{"compound": "ordered Zr0.5Ti0.5N", "space_group": "Pmmn", "method": "DFT-PBEsol", "near-Fermi-level density of states (DOS, window half-width ≈ 0.2 eV) [states/eV per atom]": 0.379}
{"compound": "ordered In0.5GaAl0.5O3", "space_group": "Cm", "method": "DFT-r2SCAN", "hole conductivity effective mass (directional harmonic mean) [m_e]": 2.890}
{"compound": "Pt2CuAl6", "space_group": "P-3m1", "system": "(10-10) surface, 7.2 Å film", "method": "PET-MAD-S 1.6 (machine-learned potential)", "surface formation energy [J/m2]": 1.70}
{"compound": "PtCuAl4(11-20) surface", "space_group": "R-3m", "system": "8.2 Å slab", "method": "DFT-PBE", "near-Fermi-level density of states (DOS, window half-width ≈ 0.2 eV) [states/eV per atom]": 0.411}
{"compound": "zinc-blende indium phosphide(110) surface", "system": "8.4 Å slab", "experiment": "ionisation energy = 5.69 eV ((110) face, photothreshold)", "method": "DFT-PBE", "ionization potential [eV]": 5.24}
{"compound": "ordered Cd0.5Zn0.5Te", "space_group": "R3m", "system": "I(Te) defect (next to 3 Cd and 1 Zn), 1 out of 14", "method": "DFT-PBE", "calculated maximum bandgap in the neighbourhood of the Fermi energy [eV]": 0.635, "calculated ε(lowest unoccupied) − ε(highest occupied) [eV]": 0.000}
{"compound": "ordered W0.125Mo0.875N", "space_group": "P2/m", "method": "DFT-PBE", "unit-cell edge length a [angstrom]": 4.957, "lattice parameter b [angstrom]": 2.857, "c-axis lattice parameter [angstrom]": 11.44, "angle between the a and c axes of the conventional cell [deg]": 90.00}
{"compound": "rock-salt germanium carbide(001) surface", "system": "19.5 Å slab", "method": "r²SCAN+D3(BJ)", "calculated bandgap [eV]": 0.00}
{"compound": "ordered ZnS0.75Se0.25(11-20) surface", "space_group": "P3m1", "system": "7.6 Å slab", "method": "DFT (LDA)", "conduction band minimum below the vacuum level [eV]": 3.70}
{"compound": "TaWS2Se2", "space_group": "P-6m2", "system": "Nb(Ta) defect, 1 out of 4", "method": "PBE+D3(BJ)", "remark": "doubtful", "near-Fermi-level density of states (DOS, window half-width ≈ 0.4 eV) [states/eV per atom]": 0.386}
{"compound": "B2 RuTi", "space_group": "Pm-3m", "system": "Zn(Ti) defect, doped with 12.5% zinc", "method": "DFT-r2SCAN", "near-Fermi-level density of states (DOS, window half-width ≈ 0.4 eV) [states/eV per atom]": 0.338}
{"compound": "Au2P3", "space_group": "C2/m", "method": "DFT-r2SCAN", "average nearest-neighbor distance around P (CN = 3) [angstrom]": 2.244}